Calculated properties

Crystal & System & Functional & Remark & ⟨Ta–X⟩ bond length [Å] & Smallest nearest-neighbor distance around Ta [Å] & Effective coordination number of Ta & Maximum atomic displacement of Ta relative to its ideal position [Å] & ⟨Ti–X⟩ bond length [Å] & Smallest nearest-neighbor distance around Ti [Å] \\
\hline
magnesium- and tantalum-doped TiO2 anatase (1 Mg and 2 Ta in place of titanium in 8 formula units) & lowest arrangement found, stress-free, space group Cm & r2SCAN+rVV10 & not checked against measurements & 1.970 & 1.916 & 5.9 & 0.06 & 1.948 & 1.862 \\
rutile TiO2 with 1 Ba for Ti and 2 Ta for Ti in 8 formula units & lowest arrangement found, stress-free, space group Cm & r2SCAN+rVV10 & not checked against measurements; the rutile cell is probably only metastable; the rutile cell is partly reconstructed & 1.975 & 1.871 & 5.7 & 0.26 & 1.890 & 1.756 \\